{"formula": "tantalum nitride Ta4N5", "sg": "I4/m, no. 87", "case": "substitutional Nb on the Ta site", "xc": "DFT (r2SCAN)", "Bader charge on Nb [e]": 1.85, "atomic magnetic moment of niobium [Bohr magnetons]": 0, "trace of the relaxation volume tensor [Å^3]": 0.6, "shortest Nb-N interatomic distance [Å]": 2.10}
{"formula": "2H-MoS2", "sg": "P63/mmc", "case": "N on S's site next to Nb on Mo's site, 2H polytype, at the measured lattice, charge 0, atom: Nb with 1 N at 2.02 Å and 5 S at 2.46 to 2.49 Å, part of the defect", "xc": "DFT (r2SCAN)", "QTAIM atomic charge of Nb in the ground state [e]": 1.76}